Crystal & Space group & Case & Method & Remark & Result \\
\hline
MoPt2Ni2 & C2/m & - & DFT (LDA) & - & DOS within ~0.2 eV of EF 0.864 states/eV per atom \\
tetragonal LuSc₂InN & P4/mmm, no. 123 & - & DFT-r2SCAN & - & DOS within ~0.2 eV of EF 0.453 states/eV per atom; Drude plasma energy ħω_p averaged over directions 3.040 eV; unscreened plasma energy in the basal plane 3.046 eV; intraband plasma frequency ωp (E ∥ c) 3.028 eV; ⟨ρλ⟩ (orientational average) 20.48 10⁻¹⁶ Ω m²; product of resistivity and electron mean free path in the ab plane 20.18 10⁻¹⁶ Ω m² \\
RhCu2Zn4 & I4/mmm & - & DFT-PBEsol & - & DOS within ~0.2 eV of EF 0.317 states/eV per atom; Hill shear modulus 60.52 GPa; aggregate Young's modulus Y (VRH) 157.8 GPa; elastic tensor component C11 223.3 GPa; elastic tensor component C12 61.25 GPa; elastic tensor component C13 115.8 GPa \\
tetragonal Pd₃In₂ & I4/mmm, no. 139 & keeping the Pd₃Al₂ lattice & DFT-HSE06 & - & DOS within ~0.2 eV of EF 0.247 states/eV per atom \\
tetragonal HfTiNi₂Ge₄ & P4mm, no. 99 & - & DFT-HSE06 & doubtful: the cells may be in different spin or electronic states, so their differences needn't come from the stated change & DOS within ~0.2 eV of EF 0.425 states/eV per atom \\
trigonal AsTe₂ & P-3m1, no. 164 & - & DFT-HSE06 & - & DOS within ~0.2 eV of EF 0.594 states/eV per atom; mean Fermi velocity ⟨vF⟩ 9.648 10⁵ m/s \\
orthorhombic Rh₂CdCu₃ & Cmmm, no. 65 & - & DFT-r2SCAN & - & DOS within ~0.2 eV of EF 0.959 states/eV per atom \\
rhombohedral VFeF₆ & R-3, no. 148 & - & rev-vdW-DF2+U & - & DOS within ~0.2 eV of EF 0.656 states/eV per atom; spin polarization near the Fermi level -100 %; largest atomic spin magnetic moment 4.253 μ_B \\
rhombohedral RuCu₄ & R-3m, no. 166 & - & DFT-HSE06 & - & DOS within ~0.2 eV of EF 0.481 states/eV per atom \\
tetragonal ZnCo₃Al₂ & P4/mmm, no. 123 & keeping the MgCo₃Al₂ lattice & SCAN & - & DOS within ~0.2 eV of EF 0.318 states/eV per atom \\
HfAuNiZn & F-43m & - & SCAN & - & DOS within ~0.2 eV of EF 0.552 states/eV per atom; mean Fermi velocity ⟨vF⟩ 5.501 10⁵ m/s \\
tetragonal Mg₃CuAg₂ & P4/mmm, no. 123 & - & DFT-PBEsol & - & DOS within ~0.2 eV of EF 0.308 states/eV per atom; Drude plasma energy ħω_p averaged over directions 8.227 eV; unscreened plasma energy in the basal plane 8.338 eV; intraband plasma frequency ωp (E ∥ c) 8.000 eV; ⟨ρλ⟩ (orientational average) 9.099 10⁻¹⁶ Ω m²; product of resistivity and electron mean free path in the ab plane 8.796 10⁻¹⁶ Ω m² \\
monoclinic CdSnZn₂Te₄ & C2/m, no. 12 & - & OFR2 & - & DOS within ~0.2 eV of EF 0.160 states/eV per atom \\
cubic V₆RuCo & Pm-3, no. 200 & - & DFT-HSE06 & - & DOS within ~0.2 eV of EF 0.501 states/eV per atom \\
orthorhombic Ge₅Si₂C & Cmm2, no. 35 & at p = 8 GPa & AM05 & - & DOS within ~0.2 eV of EF 0.065 states/eV per atom \\
tetragonal V₈Rh & I4/mmm, no. 139 & - & DFT-PBEsol & - & DOS within ~0.2 eV of EF 1.119 states/eV per atom; Hill shear modulus 63.14 GPa; aggregate Young's modulus Y (VRH) 172.5 GPa; elastic tensor component C11 335.7 GPa; elastic tensor component C12 148.2 GPa; elastic tensor component C13 161.4 GPa \\